Computed values

According to rev-vdW-DF2, gaseous Zn2Br4 in the saturated vapor over solid ZnBr2 (framework structure (I41/acd), 16 formula units in the primitive cell) (remark: this method missed its lab check on differences between like compounds; melting and decomposition are ignored; this functional's sublimation energies depend on the pseudopotentials) has a mole fraction at the temperature giving a vapor pressure of 1 Torr of 0.0046.

According to r²SCAN-D4//rev-vdW-DF2, gaseous FeC8H28N2Si4 in the saturated vapor over solid Fe2(C4H14NSi2)4 (C4H14NSi2 has SMILES C[SiH](C)[N-][SiH](C)C) (molecular solid crystallizing in P-1, primitive cell containing 1 formula unit) (remark: the same calculation in rev-vdW-DF2 missed its lab check on differences between like compounds; melting and decomposition are ignored; this method overstates metal-organics' vapor pressures, on average over tenfold; the crystal's bond lengths may be wrong, to judge by measurements) has a mole fraction at the temperature giving a vapor pressure of 1 Torr of 0.057.

According to rev-vdW-DF2, gaseous In2(C7H17N2O)2(Me)4 in the saturated vapor over solid In2(C7H17N2O)2(Me)4 (C7H17N2O has SMILES CN(C)CC([O-])CN(C)C) (molecular crystal, space group P-1, Z = 1 per primitive cell, ordered model of a disordered crystal) (remark: this method missed its lab check on differences between like compounds; melting and decomposition are ignored; this method overstates metal-organics' vapor pressures, on average over tenfold; a very soft mode may overstate the entropy and pressure; this functional's sublimation energies depend on the pseudopotentials) has a mole fraction at the temperature giving a vapor pressure of 1 Torr of 0.78.

According to r²SCAN-D4//rev-vdW-DF2, gaseous OsC10H17 in the saturated vapor over solid Os2(C5Me5)2H4 (molecular crystal, sp. gr. P2/c, Z(primitive) = 2) (remark: the same calculation in rev-vdW-DF2 missed its lab check on differences between like compounds; melting and decomposition are ignored; this method overstates metal-organics' vapor pressures, on average over tenfold; a very soft mode may overstate the entropy and pressure) has a mole fraction at the temperature giving a vapor pressure of 1 Torr of 5.3e-26.

According to rev-vdW-DF2, gaseous HfC14H28O5 in the saturated vapor over solid Hf2(acac)2(OiPr)6 (molecular crystal, space group P-1, 1 formula unit per primitive cell, hypothetical packing copied from the Zr analogue) (remark: this method missed its lab check on differences between like compounds; melting and decomposition are ignored; this method overstates metal-organics' vapor pressures, on average over tenfold; this functional's sublimation energies depend on the pseudopotentials) has a mole fraction at the temperature giving a vapor pressure of 1 Torr of 0.00068.

According to rev-vdW-DF2, gaseous Pb2(hmds)2(OiPr)2 in the saturated vapor over solid Pb2(hmds)2(OiPr)2 (molecular solid crystallizing in P-1, primitive cell containing 1 formula unit) (remark: this method missed its lab check on differences between like compounds; melting and decomposition are ignored; this method overstates metal-organics' vapor pressures, on average over tenfold; this functional's sublimation energies depend on the pseudopotentials) has a mole fraction at the temperature giving a vapor pressure of 1 Torr of 0.87.

At the PBE0-D4//rev-vdW-DF2 level, gaseous Nb2(OiPr)8(OMe)2 in the saturated vapor over solid Nb2(OiPr)8(OMe)2 (molecular solid, space group P-1, 1 formula unit in the primitive cell, assumed isostructural with the tantalum analog) (remark: the same calculation in rev-vdW-DF2 missed its lab check on differences between like compounds; melting and decomposition are ignored; this method overstates metal-organics' vapor pressures, on average over tenfold; a very soft mode may overstate the entropy and pressure) shows a mole fraction at the temperature giving a vapor pressure of 1 Torr of 0.092.

According to PBE0-D4//rev-vdW-DF2, gaseous Sn3(Me)6S3 in the saturated vapor over solid Sn3(Me)6S3 (molecular lattice, space group P43212, primitive-cell Z = 4) (remark: the same calculation in rev-vdW-DF2 missed its lab check on differences between like compounds; melting and decomposition are ignored; this method overstates metal-organics' vapor pressures, on average over tenfold) has a mole fraction at the temperature giving a vapor pressure of 1 Torr of 1.

At the rev-vdW-DF2 level, gaseous Zn4(OCH2tBu)4(Et)4 in the saturated vapor over solid Zn4(OCH2tBu)4(Et)4 (molecular crystal, sp. gr. P42/n, Z(primitive) = 2) (remark: this method missed its lab check on differences between like compounds; melting and decomposition are ignored; this method overstates metal-organics' vapor pressures, on average over tenfold; a very soft mode may overstate the entropy and pressure; this functional's sublimation energies depend on the pseudopotentials) shows a mole fraction at the temperature giving a vapor pressure of 1 Torr of 0.0058.